Calculated properties

| Formula | Symmetry | System | Functional | Result |
|---|---|---|---|---|
| Ca1 Cl6 Ti1 | R-3m, #166 | - | r2SCAN | theoretical smallest direct gap 2.415 eV |
| C8H7NO2 | P21 | - | r2SCAN+D3(BJ) | theoretical smallest direct gap 2.755 eV |
| O11 Ta2 Y4 | P-1, #2 | - | r2SCAN | theoretical smallest direct gap 4.397 eV |
| Cd1 S4 Si1 Tl2 | I-42m, #121 | on the lattice of Tl2CdGeS4 | HSE06 | theoretical smallest direct gap 1.797 eV; hole mass (harmonic mean over directions) 0.760 m_e |